DFT results

LaSF in P4/nmm; HSE; calculated widest band gap in the vicinity of the Fermi level: 2.365 eV; calculated ε(lowest unoccupied) − ε(highest occupied): 2.365 eV [experiment: optical gap = 3.0 eV (tetragonal, PbFCl type, diffuse reflectance)]
trigonal Cd3Mg3Se4Te2 in No. 156; B3LYP; calculated widest band gap in the vicinity of the Fermi level: 1.718 eV; calculated ε(lowest unoccupied) − ε(highest occupied): 1.718 eV
triclinic Pb7Se8Sn in No. 2; HSE; calculated widest band gap in the vicinity of the Fermi level: 0.639 eV; calculated ε(lowest unoccupied) − ε(highest occupied): 0.639 eV
In2Sb4Se4Te5, germanium replacing antimony (site 3 of 4) in a sheet, 25% Ge; HSE; calculated widest band gap in the vicinity of the Fermi level: 0.624 eV; calculated ε(lowest unoccupied) − ε(highest occupied): 0.000 eV